Simulation summary

TiVH3 (space group Pmm2) by r2SCAN => volume 7.7 Å³ per atom
Lu2Hf2TaAg3 (space group P4/mmm, #123) by r2SCAN => volume 20.8 Å³ per atom